ZnNi$_8$Ir$_2$ (C2/m), (001) surface plane, 10.9 Å film by r2SCAN -> average nearest-neighbor distance ⟨d$_{NN}$⟩ 2.441 Å, film thickness t from the outermost nuclear positions 10.17 Å, shortest interatomic distance d$_{min}$ 2.412 Å